Tb/AlGaSb2(001) by r2SCAN with HSE06 band edges (remark: this method failed a lab check: a barrier's change between two contacts on one III–V crystal; this method failed a lab check: a barrier's change between two nitrides or other such compounds on Si or Ge; 4f levels left out) -> electron barrier -0.106 eV, hole barrier 0.953 eV
monoclinic Ir4Si5(001)/tetragonal Cu2CdSiTe4(103), coincidence cell 2 by r2SCAN+rVV10 with HSE06 band edges (remark: this method failed a lab check: a barrier's change between two metals on one substrate) -> electron barrier 0.621 eV, hole barrier 0.519 eV
cubic CoAl(100)/monoclinic Gd3BiO3(100) by r2SCAN+rVV10 with HSE06 band edges (remark: this method failed a lab check: a barrier's change between two metals on one substrate; 4f levels left out) -> electron barrier 0.908 eV, hole barrier -0.287 eV
I41md NbP(101) on R-3m Ba2NF(0001) by r2SCAN+rVV10 with HSE06 band edges (remark: this method failed a lab check: a barrier's change between two metals on one substrate) -> electron barrier 1.08 eV, hole barrier 0.763 eV
cubic Al(111)/cubic Na2Te(111) by r2SCAN+rVV10 with HSE06 band edges (remark: this method failed a lab check: a barrier's change between two metals on one substrate) -> electron barrier 1.28 eV, hole barrier 1.44 eV
cubic V(110)/InSe(0001) (P-6m2), coincidence cell 2 by r2SCAN+rVV10 with HSE06 band edges (remark: this method failed a lab check: a barrier's change between two metals on one substrate) -> electron barrier 0.555 eV, hole barrier 0.546 eV
tetragonal TiAl(101)/cubic ZnSe(110), coincidence cell 2 by r2SCAN+rVV10 with HSE06 band edges (remark: this method failed a lab check: a barrier's change between two metals on one substrate) -> electron barrier 0.363 eV, hole barrier 1.98 eV
Cr/Ga2AsSb(110) by r2SCAN with HSE06 band edges (remark: this method failed a lab check: a barrier's change between two contacts on one III–V crystal; this method failed a lab check: a barrier's change between two nitrides or other such compounds on Si or Ge) -> electron barrier -0.0347 eV, hole barrier 0.446 eV